Computed values

formula & space group & theory & result \\
\hline
S1 Se3 Sr4 & P2/c, #13 & r2SCAN + spin-orbit coupling & split-off energy Δso 0.34 eV; SOC-induced valence-band spin splitting 0.00 meV; valence-band spin-splitting coefficient α 0.00 eV Å; SOC-induced conduction-band spin splitting 0.00 meV; linear spin-splitting coefficient of the conduction band 0.00 eV Å \\
Ga1 In3 O6 & R-3, #148 & GW (G0W0@r2SCAN) & computed band gap 3.30 eV \\
Fe8 Hf1 Mo3 & P3m1, #156 & r2SCAN & net magnetization 1.49 T; spin polarisation at the Fermi level 16 % \\
TaPdB & Cmcm & r2SCAN & average interband contribution to Im(ε) in the 800–2500 nm range 26 \\
Cu1 In8 Y2 & P4/mmm, #123 & r2SCAN & shear modulus μ 23.4 GPa; Young's modulus E 62.3 GPa; ν 0.33; ρ 7.40 g/cm3; bulk modulus 62.3 GPa; universal elastic anisotropy index 0.23 \\
La3Pt4Ga7 & C2/m & r2SCAN & R(450 nm) 52 %; R(550 nm) 60 %; R(633 nm) 63 %; R(650 nm) 63 % \\
Li1 Pd7 & Fm-3m, #225 & r2SCAN & colour parameter L* 86; CIELAB a* (+ red, − green) 4; CIE 1976 b* coordinate 2; CIELAB chroma C* 5 \\
C10H12MnN6O2Se2 & P21/c & r2SCAN+rVV10 & N 2p electron count per atom (filled states) 3.4; occupied N 2p band center relative to the valence band maximum -4.98 eV; H 1s electron count per atom (filled states) 0.5; occupied H 1s band center relative to the valence band maximum -7.50 eV; Se 4p electron count per atom (filled states) 4.3; occupied Se 4p band center relative to the valence band maximum -2.13 eV \\